Calculated properties

LaGaOSeS (P2_1/m, #11); r2SCAN+D3(BJ)-ATM; static dielectric constant: 21.2